Calculated properties

At the HSE06-D3(BJ)//r2SCAN+rVV10 level, a neutral As atom on N's site in H-covered AlN(000-1) (H on three top atoms in four, 1.00 nm² cell) (remark: r2SCAN+rVV10 missed its lab check; includes a rearrangement of the surface) shows a segregation energy from the fifth atomic layer to the top atomic layer (a covered site) (negative if favourable) of -1.29 eV, a segregation energy from the fifth atomic layer to the top atomic layer (a threefold site) (negative if favourable) of -2.92 eV and an E$_{seg}$(5→3), negative when segregation is favoured of -0.09 eV.